Computed values

amorphous SiO2 with 4.1 Si-CH3 per nm², etch step (*O)2Si(CH3)2 + H2O(g) → (*O)2Si(CH3)(OH) + CH4(g) (H2O replacing CH3), at the Si that starts bonded to O at 1.64, O at 1.65, C at 1.84 and C at 1.85 Å, whose 1.85 Å bond breaks, 1.45 nm² cell by HSE06-D3(BJ)//r2SCAN+rVV10 with a CCSD(T) cluster correction (remark: not checked against measurements; a better way to the gas may need less; may include the release of crowding strain; one patch of a glass that a learned potential made; one site of one small amorphous model) => desorption energy E$_{des}$ of the volatile product 0.28 eV
hydrogen-covered germanium (001) 2×1 surface, reaction H* + H* → H2(g) (recombinative desorption; both atoms leave one Ge atom) with both atoms from the first of two neighbouring top atoms that aren't dimerised (GeH-H and SnH-H), in-plane supercell area 2.56 nm² by RPBE//r2SCAN+rVV10 (remark: not checked against measurements; includes a rearrangement after desorption) => desorption energy E$_{des}$ (gaseous product) -0.48 eV
clean (100) facet of MgO, etch step *OH + *OH → *O + H2O(g) (H2O forming from OH and a neighbouring OH; once the site has reacted with 2 HBr), A$_{cell}$ = 1.41 nm² by RPBE//r2SCAN+rVV10 (remark: not checked against measurements) => desorption energy E$_{des}$ of the volatile product 0.71 eV
W(110) with 3.5×10¹⁴ cm⁻² Br adsorbed on the terrace, etch step *WBr + *Br → WBr2(g) (the W is an adatom, and takes Br from the terrace), 1.13 nm² slab cell by rev-vdW-DF2//r2SCAN+rVV10 (remark: not checked against measurements; the open-shell product is less sure) => desorption energy of the product molecule 7.17 eV
hydroxylated β-Ga2O3(010), with 5.8 terminal OH and 5.8 bridging OH per nm², etch step *Ga + *OH + HF(g) → *Ga-F + H2O(g) (HF turning OH into H2O), A$_{cell}$ = 1.37 nm² by r2SCAN+rVV10 (remark: not checked against measurements; a better way to the gas may need less) => desorption energy E$_{des}$ of the volatile product 1.21 eV
β-Si3N4(0001) with 6.0 NH2 and 6.0 NH per nm², etch step (*N)2(*NH)Si(OH) + HF(g) + H2O(g) → (*N)2SiF(OH)···*NH2 + H2O(g) (HF adding across the Si-N back bond (to *NH), with H2O as the proton's relay), 1.50 nm² cell by r2SCAN+rVV10 (remark: not checked against measurements; a better way to the gas may need less) => desorption energy E$_{des}$ of the volatile product 0.74 eV
H-covered Si(001)-2×1, with its top layer of Ge, reaction H* + H* → H2(g) (recombinative desorption; both atoms leave one Ge atom) with both atoms from the first of two neighbouring top atoms that aren't dimerised (GeH-H and GeH-H), 2.36 nm² cell by rev-vdW-DF2//r2SCAN+rVV10 (remark: not checked against measurements; includes a rearrangement after desorption) => desorption energy E$_{des}$ (gaseous product) -0.25 eV
Si(100)-(2×1), with one OH and one H on each dimer, and every OH on the same side of the row, etch step (*Si)2(*SiH)Si(OH) + H2O(g) + H2O(g) → (*Si)(*SiH)Si(OH)2 + *SiH + H2O(g) (H2O breaking the Si-Si back bond, with a second H2O as the proton's relay), 1.18 nm² cell by rev-vdW-DF2//r2SCAN+rVV10 (remark: not checked against measurements; a better way to the gas may need less) => desorption energy of the product molecule 0.50 eV
amorphous MoO$_{3}$ slab with a surface OH density of 4.1 per nm², modeling the native oxide on molybdenum, reaction O-H* + HfCp(NMe2)3 → O-Hf(C5H5)(NMe2)2* + HNMe2 (HfCp(NMe2)3 = (cyclopentadienyl)tris(dimethylamido)hafnium), in-plane cell area 1.46 nm² by HSE06-D3(BJ)//r2SCAN+rVV10 (remark: not checked against measurements; one patch of a glass that a learned potential made) => desorption energy E$_{des}$ of the gas-phase product 0.69 eV
Si(001)-2x1:H containing one Ga atom in the subsurface position right below the reaction site, reaction H* + H* → H2(g) (recombinative desorption) at the two atoms of one dimer (Si-H and Si-H), in-plane supercell area 2.36 nm² by HSE06-D3(BJ)//r2SCAN+rVV10 (remark: not checked against measurements) => desorption energy E$_{des}$ (gaseous product) 0.07 eV
4H-SiC(0001) surface with each topmost Si atom capped by one OH, etch step (*C)3Si(OH) + HF(g) + H2O(g) → (*C)2SiF(OH) + *CH + H2O(g) (HF breaking the Si-C back bond, with H2O as the proton's relay), A$_{cell}$ = 0.98 nm² by rev-vdW-DF2//r2SCAN+rVV10 (remark: not checked against measurements; a better way to the gas may need less; on the hexagonally stacked one of this polytype's two terraces) => desorption energy E$_{des}$ of the volatile product 0.41 eV
clean TiO$_{2}$(110) (rutile), etch step *OH + *OH → *O + H2O(g) (H2O forming from OH and a neighbouring OH; once the site has reacted with 2 HF), 1.15 nm² slab cell by RPBE//r2SCAN+rVV10 (remark: not checked against measurements; a better way to the gas may need less; sensitive to the slab's thickness) => desorption energy of the product molecule 0.72 eV
NiAl(110) bearing 6.5 Cl per nm² on the terrace, etch step *AlCl2 + *Cl → AlCl3(g) (the Al is an adatom, and takes Cl from the terrace), 0.92 nm² slab cell by RPBE//r2SCAN+rVV10 (remark: not checked against measurements) => desorption energy of the product molecule 0.16 eV, energy to desorb the gaseous product from its lowest-energy adsorbed form found 0.60 eV
(10$\bar{1}$4) MgCl$_{2}$, ligand transfer Cl* + Hacac → acac* + HCl, which hands acac to a top Mg atom (originally bonded to 5 Cl), 1.56 nm² slab cell by ωB97M-V//r2SCAN+rVV10 (remark: not checked against measurements; includes a rearrangement after desorption) => desorption energy of the product molecule -0.40 eV
non-crystalline RuO$_{2}$ skin on Ru(0001) carrying 3.8 OH groups per nm² (native oxide of ruthenium, modelled), reaction O-H* + TiCl4 → O-TiCl3* + HCl, in-plane cell area 1.57 nm² by rev-vdW-DF2//r2SCAN+rVV10 (remark: not checked against measurements; its electronic state is in doubt; one patch of a glass that a learned potential made; other bonds change too) => desorption energy E$_{des}$ of the gas-phase product 0.32 eV
β-ZrF$_{4}$(100) decorated with a single ZrF$_{4}$ unit, ligand transfer F* + Hhfac → hfac* + HF, which hands hfac to the added Zr atom (originally bonded to 6 F), 1.54 nm² slab cell by HSE06-D3(BJ)//r2SCAN+rVV10 (remark: not checked against measurements; includes a rearrangement after desorption) => desorption energy of the product molecule -0.45 eV